First-principles data

| crystal | symmetry | expt. | theory | bulk elastic modulus [GPa] |
|---|---|---|---|---|
| Fe₃MnP₄ | Pm, No. 6 | - | DFT (r2SCAN) | 159 |
| Sn₄Cu₄Tm₃ | C2/m, No. 12 | - | DFT (r2SCAN) | 94 |
| RhY₆Se₃S₂ | C2/m, No. 12 | - | DFT (r2SCAN) | 80 |
| Sn₂KBr₅ | I4/mcm, No. 140 | - | r2SCAN+rVV10 | 17 |
| ZrCrAgS₄ | Cm, No. 8 | - | DFT (r2SCAN) | 53 |
| FeMgY₃ | C2/m, No. 12 | - | DFT (r2SCAN) | 42 |
| BaNiRhP2 | I-4m2 | - | DFT (r2SCAN) | 80 |
| Cd₃Se₂S | Cc, No. 9 | - | r2SCAN+rVV10 | 57 |
| Pd3Bi | Pmma | - | DFT (r2SCAN) | 138 |
| MnSrSi | P4/nmm, No. 129 | - | DFT (r2SCAN) | 47 |
| ordered ScPtGa₁.₅Al₀.₅ | Cm, No. 8 | - | DFT (r2SCAN) | 128 |
| RuAgO₄ | I4₁/a, No. 88 | - | DFT (r2SCAN) | 57 |
| Rh₃LaB₂ | P6/mmm, No. 191 | - | DFT (r2SCAN) | 210 |
| SnGaAg₂Te₄ | Fmm2, No. 42 | - | r2SCAN+rVV10 | 40 |
| Sc₂HgS₄ | Fd3̄m, No. 227 | - | DFT (r2SCAN) | 76 |
| CaBi2InO6 | R3 | - | DFT (r2SCAN) | 115 |
| Au₄Cu₂Ca₃ | C2/m, No. 12 | - | DFT (r2SCAN) | 70 |
| BiMg2O2(PO4) | Cmcm | - | DFT (r2SCAN) | 97 |
| Zn₄ScY₃ | R3̄m, No. 166 | - | DFT (r2SCAN) | 68 |
| MgTiRhAl | F-43m | - | DFT (r2SCAN) | 141 |
| Ag₃MgLa₄ | Pmmm, No. 47 | - | DFT (r2SCAN) | 48 |
| 12R-CrNaCs₂F₆ | - | - | r2SCAN+U | 40 |
| NbTaCSe₂ | P3m1, No. 156 | - | r2SCAN+rVV10 | 72 |
| 24R-SiC | R3m | SiC (β (cubic), F-43m): bulk modulus 224 GPa | DFT (r2SCAN) | 228 |
| Au₄Ag₅ | I4/mmm, No. 139 | - | DFT (r2SCAN) | 125 |
| ScLa₃O₆ | R3̄, No. 148 | - | DFT (r2SCAN) | 130 |
| InOBr | Pmmn, No. 59 | - | r2SCAN+rVV10 | 37 |
| In₅ZnTe₈ | C2, No. 5 | - | r2SCAN+rVV10 | 22 |
| CaCo2P2 | I4/mmm | - | DFT (r2SCAN) | 100 |
| Ag₃Mg₆Ba₂ | P6̄2m, No. 189 | - | DFT (r2SCAN) | 31 |
| ordered HfGa₀.₅Al₁.₅ | R3̄m, No. 166 | - | DFT (r2SCAN) | 128 |
| BiY₄TeSe₂ | P2/m, No. 10 | - | r2SCAN+rVV10 | 74 |